Q: What does r2SCAN+rVV10 give for PbLa3I3 (I4132)?
A: The states at Fermi level with spin-orbit coupling is 0.46 per eV per atom.

Q: What does r2SCAN+rVV10 give for La2PI2 (P-3m1, no. 164)?
A: The states at Fermi level with spin-orbit coupling is 0.35 per eV per atom.

Q: What does r²SCAN give for ordered Sr0.5Ca0.5Au3 (Pm-3, no. 200)?
A: The states at Fermi level with spin-orbit coupling is 0.31 per eV per atom.

Q: What does r²SCAN give for EuPdSn (Pnma, no. 62)?
A: The states at Fermi level with spin-orbit coupling is 1.00 per eV per atom.

Task: estimate the r2SCAN+rVV10 result for La3HfBi5 (P63/mcm, no. 193).
Answer: states at Fermi level with spin-orbit coupling 0.39 per eV per atom

Q: What does r²SCAN give for SrNiHf2N4 (Cmcm, no. 63)?
A: The states at Fermi level with spin-orbit coupling is 0.12 per eV per atom.

Task: estimate the r²SCAN result for Hf6ZrAl (Amm2, no. 38).
Answer: states at Fermi level with spin-orbit coupling 0.90 per eV per atom and cohesive energy with spin-orbit coupling 5.74 eV/atom

Task: estimate the r²SCAN result for YbHf2Ir3 (P4/mmm, no. 123).
Answer: states at Fermi level with spin-orbit coupling 1.11 per eV per atom

Q: What does r²SCAN give for BaAuIn2Ge (I4mm, no. 107)?
A: The states at Fermi level with spin-orbit coupling is 0.28 per eV per atom.

Q: What does r²SCAN give for Y6Au2Se3S (C2/m)?
A: The states at Fermi level with spin-orbit coupling is 0.47 per eV per atom.

Q: What does r²SCAN give for YBi2RuO8 (Cmmm, no. 65)?
A: The states at Fermi level with spin-orbit coupling is 0.12 per eV per atom.

Q: What does r²SCAN give for MgPtCu2 (I-4m2, no. 119)?
A: The states at Fermi level with spin-orbit coupling is 0.25 per eV per atom and the cohesive energy with spin-orbit coupling is 4.01 eV/atom.